First-principles data

With r2SCAN, we obtain for Cu2C2N3H2Cl2 [Imma, orthorhombic] an avg. Bader charge (Cu) of 0.88 e, an avg. Bader charge (C) of 1.09 e, an avg. Bader charge (N) of -0.99 e, an avg. Bader charge (H) of 0.15 e and an avg. Bader charge (Cl) of -0.63 e.
Calculations on Y3Fe3Bi [P6_3/m, hexagonal] with r2SCAN yield an avg. Bader charge (Y) of 1.47 e, an avg. Bader charge (Fe) of -0.81 e and an avg. Bader charge (Bi) of -1.97 e.
With r2SCAN, we obtain for YMg2Au [F-43m, cubic] an avg. Bader charge (Y) of 1.43 e, an avg. Bader charge (Mg) of 0.96 e and an avg. Bader charge (Au) of -3.35 e.
With r2SCAN, we obtain for TiTa5Mo6 [Immm, orthorhombic] an avg. Bader charge (Ti) of 1.20 e, an avg. Bader charge (Ta) of 0.51 e and an avg. Bader charge (Mo) of -0.63 e.
Calculations on K2TaI2Br4 [P-1] with r2SCAN+rVV10 yield an avg. Bader charge (K) of 0.87 e, an avg. Bader charge (Ta) of 1.96 e, an avg. Bader charge (I) of -0.58 e and an avg. Bader charge (Br) of -0.63 e.
With r2SCAN+U, we obtain for BiMn(BO3)2 [P-1, triclinic] an avg. Bader charge (Bi) of 2.09 e, an avg. Bader charge (Mn) of 1.92 e, an avg. Bader charge (B) of 2.41 e and an avg. Bader charge (O) of -1.47 e.
Calculations on KNaSnF6 [P312, trigonal] with r2SCAN yield an avg. Bader charge (K) of 0.92 e, an avg. Bader charge (Na) of 0.91 e, an avg. Bader charge (Sn) of 2.83 e and an avg. Bader charge (F) of -0.78 e.
With r2SCAN, we obtain for NpRu2Si2 [I4/mmm, tetragonal] an avg. Bader charge (Np) of 1.58 e, an avg. Bader charge (Ru) of -1.02 e and an avg. Bader charge (Si) of 0.23 e.
Calculations on strontium orthotitanate [P2_1/c, monoclinic] with r2SCAN yield an avg. Bader charge (Sr) of 1.62 e, an avg. Bader charge (Ti) of 2.15 e and an avg. Bader charge (O) of -1.34 e.
Calculations on CrP4O12 [C2/c] with r2SCAN+U yield an avg. Bader charge (Cr) of 2.15 e, an avg. Bader charge (P) of 3.87 e and an avg. Bader charge (O) of -1.47 e.
Calculations on CeVI6 [P-31m, trigonal] with r2SCAN+U+rVV10 yield an avg. Bader charge (Ce) of 1.82 e, an avg. Bader charge (V) of 1.25 e and an avg. Bader charge (I) of -0.51 e.
Calculations on CsHgPdF5 [Imma] with r2SCAN yield an avg. Bader charge (Cs) of 0.94 e, an avg. Bader charge (Hg) of 1.33 e, an avg. Bader charge (Pd) of 1.09 e and an avg. Bader charge (F) of -0.67 e.
With r2SCAN+U, we obtain for BaDy2NiO5 [Immm, orthorhombic] an avg. Bader charge (Ba) of 1.55 e, an avg. Bader charge (Dy) of 2.13 e, an avg. Bader charge (Ni) of 1.25 e and an avg. Bader charge (O) of -1.41 e.
With r2SCAN, we obtain for Hf2FeAg [P4/mmm] an avg. Bader charge (Hf) of 1.25 e, an avg. Bader charge (Fe) of -1.34 e and an avg. Bader charge (Ag) of -1.16 e.
Calculations on Li2CeP2 [P-3m1, trigonal] with r2SCAN yield an avg. Bader charge (Li) of 0.87 e, an avg. Bader charge (Ce) of 1.71 e and an avg. Bader charge (P) of -1.72 e.
Calculations on ZrMn4Si2 [P4_2/mnm, tetragonal] with r2SCAN yield an avg. Bader charge (Zr) of 1.60 e, an avg. Bader charge (Mn) of 0.14 e and an avg. Bader charge (Si) of -1.08 e.
Calculations on Y2Au6Ga [P-3m1] with r2SCAN yield an avg. Bader charge (Y) of 1.89 e, an avg. Bader charge (Au) of -0.74 e and an avg. Bader charge (Ga) of 0.64 e.
Calculations on terbium iron borate [P3_121, trigonal] with r2SCAN+U yield an avg. Bader charge (Tb) of 2.29 e, an avg. Bader charge (Fe) of 2.02 e, an avg. Bader charge (B) of 2.42 e and an avg. Bader charge (O) of -1.50 e.
With r2SCAN, we obtain for Ti4WRu5 [P4/mmm, tetragonal] an avg. Bader charge (Ti) of 1.45 e, an avg. Bader charge (W) of 0.60 e and an avg. Bader charge (Ru) of -1.28 e.
With r2SCAN+rVV10, we obtain for C14H10N2O4PtS4 [P-1, triclinic] an avg. Bader charge (N) of -1.38 e, an avg. Bader charge (H) of 0.22 e, an avg. Bader charge (Pt) of 0.25 e, an avg. Bader charge (C) of 0.39 e, an avg. Bader charge (O) of -1.19 e and an avg. Bader charge (S) of -0.09 e.
With r2SCAN, we obtain for Y2Rh3Ir2B4 [Fmmm, orthorhombic] an avg. Bader charge (Y) of 1.79 e, an avg. Bader charge (Rh) of -0.49 e, an avg. Bader charge (Ir) of -1.00 e and an avg. Bader charge (B) of -0.03 e.
With r2SCAN, we obtain for niobium diarsenide [C2/m, monoclinic] an avg. Bader charge (Nb) of 1.29 e and an avg. Bader charge (As) of -0.65 e.
With r2SCAN, we obtain for MgTi6S12 [C2/m] an avg. Bader charge (Mg) of 1.71 e, an avg. Bader charge (Ti) of 1.82 e and an avg. Bader charge (S) of -1.05 e.
With r2SCAN, we obtain for PtBiSb [P2_13, cubic] an avg. Bader charge (Pt) of -0.86 e, an avg. Bader charge (Bi) of 0.47 e and an avg. Bader charge (Sb) of 0.39 e.